[CCSD(T)//ωB97X-D3(BJ)] gaseous ZrCpBr, name: bromo(cyclopentadienyl)zirconium (remark: not checked against measurements): IP_vert = 6.43 eV, adiabatic ionisation potential (AIP) = 6.41 eV, vertical electron affinity EA_v = 0.76 eV
[r2SCAN+rVV10] free-standing (211) slab of antipolar orthorhombic (Pbca) HfO₂ with 5 cation layers, clean slab, indexed to a 10.0 × 5.2 × 5.0 Å bulk cell (remark: not checked against measurements): surface formation energy (mean of both faces) = 1.64 J/m2, relative energy ΔE referenced to monoclinic P21/c bulk = 481.6 meV per cation, bulk energy difference ΔE, parent phase minus monoclinic (P21/c) phase = 24.0 meV per cation, absolute value of the vacuum-level discontinuity across the film = 0.00 eV
[HSE06-D3(BJ)//r2SCAN+rVV10] hydroxylated rutile SnO₂(110) with 4.7 terminal and 4.7 bridging OH groups per nm², reaction O-H* + HfCl4 → O-HfCl3* + HCl (first ligand exchange), 1.29 nm² supercell (remark: not checked against measurements; a more strongly bound state lies off this path; sensitive to the slab's thickness): precursor-state adsorption energy before reaction (negative = bound) = -1.96 eV
[optB88-vdW//rev-vdW-DF2] C2 adsorbed on O-precovered Mo(110) with 14.3 O atoms per nm², supercell area of 1.12 nm² (remark: the same calculation in rev-vdW-DF2 missed its lab check on clean surfaces; the surface itself rearranges; the layer rearranges into a higher form than its reference, and a lower one may exist; an adsorbed atom has sunk below the surface; the search may have missed a lower arrangement of the layer): formation energy with CH₄(g) and H₂(g) as reference states = 4.60 eV, change in E_ads with respect to the pristine surface (positive = less strongly bound) = 2.96 eV
[HSE06-D3(BJ)//r2SCAN+rVV10] amorphous SiO₂ surface bearing 4.1 Si-CH₃ groups per square nanometer, etch step (*O)2Si(CH3)2 + H2O(g) → (*O)Si(CH3)2(OH) + *OH (H2O breaking the Si-O back bond), Si site, starting coordination 2 O (1.64, 1.65 Å) + 2 C (1.84, 1.85 Å), rupture of the 1.64 Å bond, lateral cell area 1.45 nm² (remark: not checked against measurements; may include the release of crowding strain; one patch of a glass that a learned potential made; one site of one small amorphous model): energy change on forming the product from the separated reactants = -0.30 eV
[harmonic transition-state theory on optB88-vdW//rev-vdW-DF2] protonation of adsorbed acac by CH₃CH₂OH* to form Hacac* and CH₃CH₂O* on Ru(0001), Hacac: acetylacetone (enol), acac: acetylacetonate (remark: the same calculation in rev-vdW-DF2 missed its lab check on barriers): log10 of the forward reaction rate per site in s⁻¹ at unit coverages and 200 °C = 12.7, log10 of the forward reaction rate per site in s⁻¹ at unit coverages and 300 °C = 12.6, log10 of the forward reaction rate per site in s⁻¹ at unit coverages and 400 °C = 12.6, log10 of the reverse reaction rate per site in s⁻¹ at unit coverages and 300 °C = 11.8
[transition-state theory on r2SCAN+rVV10] Al₃O₃N (amorphous), reaction Al-O + H2O → Al-OH + H-O of one molecule with one Al-O bond, cleavage of one typical 1.79 Å bond between the attacked Al (bonded to 2 O, 2 N) and O (bonded to 3 Al, at 89° and 131° to the cleaved bond) (remark: not checked against measurements; a learned potential made the glass; other bonds change too; the search is unsure in glasses with a metal; rough, as the saddle's unstable mode wasn't resolved; the attacked bond doesn't fully break; no tunnelling or back reaction): log10 per-bond rate (s⁻¹, equilibrated with 1 bar of gas, 400 °C) = -9.3, log10 per-bond rate (s⁻¹, equilibrated with 1 bar of gas, 900 °C) = -3.5
[r2SCAN] amorphous oxide with a metal composition of In:Ga:Zn = 1:1:4, Zn atom (bonded to 5 O at 1.98 to 2.25 Å), melt-quench model no. 4, without defects (remark: such values missed their lab check; a learned potential made the glass): ⁶⁷Zn quadrupolar coupling constant C_Q = 29.6 MHz, η (EFG) = 0.45
[HSE06] nitrogen-containing SiO₂ on the ±(0001) surfaces of 4H-SiC, Si atom (bonded to 3 C at 1.90 Å; 0.0 Å from the defect's centre; 0.7 Å into the 4H-SiC from the interface at the Si face (0001) of 4H-SiC) at a Si dangling bond (backed by three C) (charge 0; spin moment 1 μB; 0.7 Å into the 4H-SiC from the interface at the Si face (0001) of 4H-SiC) in a stack (remark: one small model of the interface): ground-state intrinsic atomic orbital (IAO) charge on the silicon atom = 0.75 e
[rev-vdW-DF2] ethylcyclopentadienyl adlayer on the mixed Al/Co-terminated CoAl(110) surface, supercell area of 1.6 nm² (remark: not checked against measurements): integral formation energy per adsorbate at 0.6 nm⁻², CH₄(g)/H₂(g) references = 5.54 eV, integral formation energy per adsorbate at 1.3 nm⁻², CH₄(g)/H₂(g) references = 5.55 eV, integral formation energy per adsorbate at 1.9 nm⁻², CH₄(g)/H₂(g) references = 5.61 eV, integral formation energy per adsorbate at 2.5 nm⁻², CH₄(g)/H₂(g) references = 5.69 eV, integral formation energy per adsorbate at 4.4 nm⁻², CH₄(g)/H₂(g) references = 6.27 eV
[r2SCAN+rVV10//rev-vdW-DF2] reaction RhCp(CO)2(g) + 5/2 N2O(g) → Rh(s) + 3/4 CpH(g) + CO2(g) + 9/4 CO(g) + 5/2 N2(g) + 1/4 H2O(g) (remark: this method missed its lab check, putting depositions too far uphill): ΔE_elec of reaction = -4.38 eV, Gibbs reaction energy at 200 °C, all gases at 1 bar each = -6.87 eV, Gibbs reaction energy at 300 °C, all gases at 1 bar each = -7.34 eV, Gibbs reaction energy at 400 °C, all gases at 1 bar each = -7.81 eV
[optB88-vdW//rev-vdW-DF2] atomic N adsorbed on Al/Ni-terminated NiAl(110) precovered with 10.7 O per nm², 0.94 nm² cell (remark: the same calculation in rev-vdW-DF2 missed its lab check on clean surfaces; the surface itself rearranges): formation energy with NH₃(g) and H₂(g) as reference states = 0.16 eV, change in E_ads with respect to the pristine surface (positive = less strongly bound) = -0.16 eV
[ωB97M-V//r2SCAN+rVV10] Si(100)-2×1 fully covered by H–Si–Si–NH₂ dimers with the same orientation along the row, inhibitor layer of aniline (bound by aniline → C6H6N* + H*, opening a bond of the surface), surface cell area 1.18 nm² (remark: r2SCAN+rVV10 missed its lab check on layers' densities and losses; this layer may not form): differential adsorption reaction energy per molecule, 0 → 0.8 molecules/nm² (negative = exothermic) = -0.87 eV, differential adsorption reaction energy per molecule, 0.8 → 1.7 molecules/nm² (negative = exothermic) = -1.15 eV, differential adsorption reaction energy per molecule, 1.7 → 2.5 molecules/nm² (negative = exothermic) = -0.72 eV, differential adsorption reaction energy per molecule, 2.5 → 3.4 molecules/nm² (negative = exothermic) = -0.17 eV
[LDA] Pca2₁ ZrO₂ with 3.12% Ni on cation sites, compensated by vacancies on 1.56% of O sites, zero stress, single Zr₃₁NiO₆₃ SQS, single domain, axis 1 ∥ long axis, axis 3 ∥ P (fluorite reference) (remark: not checked against measurements): piezoelectric constant e33 = -1.57 C/m2, piezoelectric constant e31 = -0.99 C/m2, piezoelectric constant e32 = -1.55 C/m2, piezoelectric constant e15 = -0.14 C/m2, piezoelectric constant e24 = 0.75 C/m2
[r2SCAN+rVV10] amorphous Si3N4 with 4.3 NH2 and 4.3 NH per nm², etch step (*N)2(*NH)Si(NH2) + HF(g) → (*N)2SiF(NH2)···*NH2 (HF adding across the Si-N back bond (to *NH)), at the Si that starts bonded to N at 1.71, N at 1.71, N at 1.81 and N at 1.85 Å, 1.16 nm² cell (remark: not checked against measurements; its edge-sharing tetrahedra may be unusually reactive; one patch of a glass that a learned potential made; one site of one small amorphous model; other bonds change too; the surface is metastable, as it has a lower form): energy change on forming the product from the separated reactants = -2.89 eV
[rev-vdW-DF2//r2SCAN+rVV10] bare Si(001)-2×1 surface, reaction C (second layer) + Si (top layer) → C (top layer) + Si (second layer) (direct exchange between the top two layers; the two bonded atoms swap places directly, with no adatom or vacancy to help), 2.36 nm² supercell (remark: not checked against measurements; a bare dimer is flat rather than buckled in some state): energy of reaction = -0.39 eV, ΔE to the best-site product found = -0.50 eV
[r2SCAN] V_O centre in the near-interface region of the Al₂O₃/4H-SiC(0001) system, a-Al₂O₃/4H-SiC(0001̄) C-face, interface 2, 4.3 Å into the a-Al₂O₃, site bonded to 3 Al (remark: one site in one model; not converged with the cell's size; a lower structure may be missing; the same calculation in HSE06 missed its lab check): effective correlation energy U_eff at charge state +1 = 0.11 eV
[HSE06 ΔSCF] GeO₂/Ge(001) (model 2), Ge atom (bonded to 4 O at 1.73 to 1.75 Å; 1.6 Å into the amorphous GeO2 from the interface) in a stack (remark: atoms' shifts narrowly missed their lab check; one small model of the interface; includes this model's interface dipole): Ge 2p XPS peak shift towards higher binding energy from the average position inside the elemental germanium = 1.98 eV
[ωB97M-V//ωB97X-D3(BJ)] gas-phase dissociative ionization e⁻ + PdH(acac) → PdH⁺ + acac + 2 e⁻, acac: acetylacetonato (remark: not checked against measurements): E_th (thermochemical, 0 K) = 10.95 eV
[HSE06] tetragonal (P42/nmc) ZrO₂ doped with Si on 3.12% of the cation sites, plus uncompensated vacancies on 3.12% of the O sites, fully relaxed Zr₃₁SiO₆₂ supercell, one special quasi-random structure (remark: the same calculation in r2SCAN+rVV10 missed its lab check): average clamped static dielectric constant = 42.7, smallest eigenvalue of the static ε_r tensor at zero strain change = 20.8, second-largest principal static permittivity at constant strain = 52.9, maximum principal value of the clamped static dielectric tensor (constant strain) = 54.2
[ωB97M-V//ωB97X-D3(BJ)] gaseous VBr3, name: vanadium tribromide: energy of the relaxed cation relative to the cation at the neutral geometry = -0.29 eV, anion relaxation energy (E_relaxed − E_neutral geometry) = -0.47 eV
[rev-vdW-DF2] the reaction CH3CC* → CH2CC* + H* on Ni-terminated δ-Ni2Si(100) (axes b < a < c) (remark: this method missed its lab check): activation energy (E_a) relative to the adsorbed reactant state = 0.87 eV
[transition-state theory on rev-vdW-DF2//r2SCAN+rVV10] a-Al₂O₃ slab with 7.2 surface OH per nm², reaction [C5H9O2]* + Mo(CO)6 → [C5H9O2]Mo(CO)5* + CO at a full inhibitor layer of pivalic acid (bound by tBuCOOH + OH* → C5H9O2* + H2O; 3.6 per nm²), less one molecule per cell,, 1.11 nm² slab cell, gas phase at 10 Pa (remark: not checked against measurements; one patch of a glass that a learned potential made; the slab has a lower form; with estimated vibrations): Arrhenius activation energy referenced to the adsorbed state at 250 °C = 1.89 eV, log10 of the first-order rate constant for reaction of the adsorbed species, in s⁻¹, at 250 °C = -5.9, log10 of the reverse rate constant in s⁻¹ at 250 °C = 7.6, log10 of the reactive sticking probability at 250 °C = -19.2
[HSE06 on r2SCAN geometries] a-InGaZnO₄, H atom (neighbours Ga at 1.60 Å (which has 3 O), Zn at 1.77 Å (3 O); nearest O at 2.64 and 2.73 Å) at interstitial H (charge -1; as H on metal; nearest metals Ga at 1.6 Å, Zn at 1.8 Å, Zn at 2.9 Å, Zn at 3.2 Å and Zn at 3.3 Å) (remark: such values missed their lab check, which had only other elements; a learned potential made the glass; the structure isn't a minimum in HSE06; usually not the lowest form at this charge): NQCC C_Q for ²H = 0.079 MHz, η (EFG) = 0.29